Task: estimate the ωB97M-V/SMD//B3LYP-D4 result for the aqueous cleavage of the Ge-Si bond of GeH-Si at a corner of a ten-atom cage cut from silicon and capped with H, as on a (111) face, with Si elsewhere (a cluster model of SiGe) by HF2⁻ (3 additional explicit water molecules, 1 M etchant, direct pathway without adduct formation) (remark: this method missed its lab check; ωB97M-V's barriers for Ge and SiGe are far above those from measured etch rates).
Answer: Gibbs energy barrier at 25 °C (largest rise from the reactants or any minimum reached first) 168.7 kJ/mol, log10 of the Eyring rate per bond in s⁻¹ (25 °C, 1 mol/L of etchant) -16.8 and log10 of the second-order Eyring rate constant per bond in L mol⁻¹ s⁻¹ (25 °C, dilute limit) -16.8